- triclinic BaPd(IO3)4 in #1: r²SCAN average Bader volume of Ba 24.6 Å^3, average Bader volume of Pd 18.9 Å^3, average Bader volume of I 17.1 Å^3, average Bader volume of O 15.9 Å^3
- Ag7InF12 in R-3: r²SCAN average Bader volume of Ag 18.0 Å^3, average Bader volume of In 11.1 Å^3, average Bader volume of F 13.7 Å^3
- tetragonal Ti5MoPt2 in #139: r²SCAN average Bader volume of Ti 11.2 Å^3, average Bader volume of Mo 24.6 Å^3, average Bader volume of Pt 23.4 Å^3
- tetragonal CaSiP2 in #92: r²SCAN average Bader volume of Ca 14.2 Å^3, average Bader volume of Si 8.6 Å^3, average Bader volume of P 30.9 Å^3
- ScPtAu2 in I4/mmm: r²SCAN average Bader volume of Sc 9.8 Å^3, average Bader volume of Pt 20.3 Å^3, average Bader volume of Au 19.1 Å^3
- tetragonal ScNi2Cu4 in #139: r²SCAN average Bader volume of Sc 10.5 Å^3, average Bader volume of Ni 12.2 Å^3, average Bader volume of Cu 13.2 Å^3
- orthorhombic Ca2CoRh2Ir2B4 in #69: r²SCAN average Bader volume of Ca 12.1 Å^3, average Bader volume of Co 13.0 Å^3, average Bader volume of Rh 16.6 Å^3, average Bader volume of Ir 19.0 Å^3, average Bader volume of B 8.7 Å^3
- SrCo5As3 in Cmcm: r²SCAN average Bader volume of Sr 17.6 Å^3, average Bader volume of Co 12.3 Å^3, average Bader volume of As 18.7 Å^3
- Li6CuB4O10 in P1: r2SCAN+U average Bader volume of Li 3.1 Å^3, average Bader volume of Cu 10.2 Å^3, average Bader volume of B 1.5 Å^3, average Bader volume of O 15.9 Å^3
- Sc2WRu3 in Cmmm: r²SCAN average Bader volume of Sc 9.7 Å^3, average Bader volume of W 15.2 Å^3, average Bader volume of Ru 20.0 Å^3
- Y2Ti2Ge2N in I4/mmm: r²SCAN average Bader volume of Y 16.5 Å^3, average Bader volume of Ti 10.5 Å^3, average Bader volume of Ge 30.7 Å^3, average Bader volume of N 12.4 Å^3
- Sr2RhAs2 in C2/m: r2SCAN+rVV10 average Bader volume of Sr 19.7 Å^3, average Bader volume of Rh 22.4 Å^3, average Bader volume of As 30.6 Å^3